Simulation summary

Crystal & Symmetry & Functional & Frequency of ²⁰⁹Bi's highest NQR line [MHz] \\
\hline
Bi$_{4}$O$_{7}$ & #2 & r2SCAN+rVV10 & 84.5 \\
BiO$_{2}$ & #15 & r2SCAN+rVV10 & 81.2 \\